DFT results

An O atom (bonded to 2 In and 1 Ga; 3.11 Å from the defect) at an O vacancy (charge +2; the missing O was bonded to 1 In, 2 Ga and 1 Zn; nearest metals Ga at 2.2 Å, Ga at 2.2 Å, In at 2.3 Å, Zn at 2.7 Å and In at 3.3 Å) in amorphous InGaZnO4 was studied in r²SCAN (remark: not checked against measurements; a learned potential made the glass; without the cell's charged background, about 0.2 eV higher per unit of positive charge; with the core hole its sign may differ), where its O 1s binding energy shift in the initial-state approximation, relative to the O mean in the pristine film equals 0.20 eV and its initial-state O 1s core-level binding energy shift relative to the same atom in the defect-free structure equals 0.26 eV.